Within DFT-PBEsol, randomly placed Si vacancies in PdSi [Pnma] (6.2 per 100 lattice sites, or 12% of the Si sites) (remark: a cell changed shape, which a film might not allow) is found to have a minimum interatomic distance r_min for Si-Si pairs of 2.53 Å, a shortest Si–Pd distance of 2.33 Å and a minimum interatomic distance r_min for Pd-Pd pairs of 2.79 Å.
Randomly distributed substitutional Si on Ir sites in cubic Ir [Fm3̄m] (12.0 per 100 lattice sites) was studied in DFT-PBEsol, where its minimum interatomic distance r_min for Si-Si pairs equals 2.71 Å, its shortest Si–Ir distance equals 2.40 Å and its minimum interatomic distance r_min for Ir-Ir pairs equals 2.58 Å.
Disorder due to antisite defects in hexagonal Pd₂Si [P6̄2m] (long-range order parameter 0.50, where 1 is ordered and 0 random) was studied in DFT-PBEsol (remark: the lattice partly rebuilt itself on relaxing; a cell changed shape, which a film might not allow), where its minimum interatomic distance r_min for Si-Si pairs equals 2.34 Å, its shortest Si–Pd distance equals 2.26 Å and its minimum interatomic distance r_min for Pd-Pd pairs equals 2.57 Å.
Randomly distributed substitutional Os on Si sites in cubic OsSi [Pm3̄m] (6.1 per 100 lattice sites, or 12% of the Si sites) was studied in DFT-PBEsol, where its minimum interatomic distance r_min for Si-Si pairs equals 2.69 Å, its shortest Si–Os distance equals 2.30 Å and its minimum interatomic distance r_min for Os-Os pairs equals 2.45 Å.
Randomly distributed substitutional Si on Hf sites in tetragonal Hf₂Si [I4/mcm] (6.2 per 100 lattice sites, or 9% of the Hf sites) was studied in DFT-PBEsol, where its minimum interatomic distance r_min for Si-Si pairs equals 2.38 Å, its shortest Si–Hf distance equals 2.66 Å and its minimum interatomic distance r_min for Hf-Hf pairs equals 2.83 Å.
Within DFT-PBEsol, randomly placed Si atoms on W sites in W [Im-3m] (3.0 per 100 lattice sites) is found to have a minimum interatomic distance r_min for Si-Si pairs of 2.87 Å, a shortest Si–W distance of 2.65 Å and a minimum interatomic distance r_min for W-W pairs of 2.68 Å.
Within DFT-PBEsol, randomly distributed substitutional Si on Rh sites in cubic Rh [Fm3̄m] (12.0 per 100 lattice sites) is found to have a minimum interatomic distance r_min for Si-Si pairs of 2.70 Å, a shortest Si–Rh distance of 2.39 Å and a minimum interatomic distance r_min for Rh-Rh pairs of 2.54 Å.
Within DFT-PBEsol, randomly distributed substitutional Si on Mo sites in cubic Mo [Im3̄m] (3.0 per 100 lattice sites) is found to have a minimum interatomic distance r_min for Si-Si pairs of 2.83 Å, a shortest Si–Mo distance of 2.65 Å and a minimum interatomic distance r_min for Mo-Mo pairs of 2.65 Å.
Randomly distributed substitutional Si on Ta sites in trigonal Ta₂N [P3̄m1] (6.1 per 100 lattice sites, or 9% of the Ta sites) was studied in DFT-PBEsol (remark: many defects may have changed form on relaxing; a cell changed shape, which a film might not allow), where its minimum interatomic distance r_min for Si-Si pairs equals 2.36 Å, its shortest Si–N distance equals 1.75 Å, its shortest Si–Ta distance equals 2.51 Å, its minimum interatomic distance r_min for N-N pairs equals 2.59 Å, its shortest N–Ta distance equals 2.03 Å and its minimum interatomic distance r_min for Ta-Ta pairs equals 2.81 Å.
Randomly distributed substitutional Si on Ti sites in hexagonal Ti [P6₃/mmc] (12.0 per 100 lattice sites) was studied in DFT-PBEsol, where its minimum interatomic distance r_min for Si-Si pairs equals 2.55 Å, its shortest Si–Ti distance equals 2.58 Å and its minimum interatomic distance r_min for Ti-Ti pairs equals 2.61 Å.
Within DFT-PBEsol, randomly located silicon vacancy defects (V_Si) in orthorhombic NiSi [Pnma] (6.2 per 100 lattice sites, or 12% of the Si sites) (remark: many defects may have changed form on relaxing; a cell changed shape, which a film might not allow) is found to have a minimum interatomic distance r_min for Si-Si pairs of 2.44 Å, a shortest Si–Ni distance of 2.17 Å and a minimum interatomic distance r_min for Ni-Ni pairs of 2.37 Å.
Within DFT-PBEsol, randomly located silicon vacancy defects (V_Si) in tetragonal W₅Si₃ [I4/mcm] (6.2 per 100 lattice sites, or 17% of the Si sites) is found to have a minimum interatomic distance r_min for Si-Si pairs of 2.43 Å, a shortest Si–W distance of 2.44 Å and a minimum interatomic distance r_min for W-W pairs of 2.41 Å.
Within DFT-PBEsol, randomly located silicon vacancy defects (V_Si) in cubic CoSi [P2₁3] (3.1 per 100 lattice sites, or 6% of the Si sites, begun with parallel moments) is found to have a minimum interatomic distance r_min for Si-Si pairs of 2.58 Å, a shortest Si–Co distance of 2.15 Å and a minimum interatomic distance r_min for Co-Co pairs of 2.49 Å.
Within DFT-PBEsol, randomly distributed substitutional Si on Ti sites in cubic TiN [Fm3̄m] (5.8 per 100 lattice sites, or 12% of the Ti sites) is found to have a minimum interatomic distance r_min for Si-Si pairs of 2.75 Å, a shortest Si–Ti distance of 2.85 Å, a shortest Si–N distance of 1.82 Å, a minimum interatomic distance r_min for Ti-Ti pairs of 2.81 Å, a shortest Ti–N distance of 2.01 Å and a minimum interatomic distance r_min for N-N pairs of 2.55 Å.
Disorder due to antisite defects in orthorhombic Ni₂Si [Pnma] (long-range order parameter 0.91, where 1 is ordered and 0 random) was studied in DFT-PBEsol, where its minimum interatomic distance r_min for Si-Si pairs equals 2.40 Å, its shortest Si–Ni distance equals 2.21 Å and its minimum interatomic distance r_min for Ni-Ni pairs equals 2.33 Å.
Within DFT-PBEsol, randomly located silicon vacancy defects (V_Si) in tetragonal Zr₂Si [I4/mcm] (6.2 per 100 lattice sites, or 19% of the Si sites) is found to have a minimum interatomic distance r_min for Si-Si pairs of 2.51 Å, a shortest Si–Zr distance of 2.72 Å and a minimum interatomic distance r_min for Zr-Zr pairs of 2.83 Å.